{"compound": "orthorhombic La2Pd9Al16", "space_group": "Immm, orthorhombic", "method": "r²SCAN", "La 5d electron count per atom (filled states)": 2.2, "centroid of the occupied La 5d PDOS (EF = 0) [eV]": -2.29, "La 4f electron count per atom (filled states)": 0.2, "centroid of the occupied La 4f PDOS (EF = 0) [eV]": -1.81, "Pd 4d electron count per atom (filled states)": 9.3, "centroid of the occupied Pd 4d PDOS (EF = 0) [eV]": -4.22}
{"compound": "monoclinic ordered Hf0.5Zr1.5S3", "space_group": "C2/m, monoclinic", "method": "r²SCAN", "N(EF) with SOC [per eV per atom]": 0.45, "cohesion energy calculated with SO coupling [eV per atom]": 5.88}
{"compound": "Zr2Co2Pd", "space_group": "P4/mbm", "method": "r²SCAN", "R(450 nm) [%]": 53, "R(550 nm) [%]": 57, "R(633 nm) [%]": 59, "R(650 nm) [%]": 58}
{"compound": "hexagonal EuYSi4N7", "space_group": "P63mc, hexagonal", "method": "r²SCAN", "fractional change in magnetic moment per fractional change in volume": 0.01, "bulk modulus under hydrostatic loading [GPa]": 185}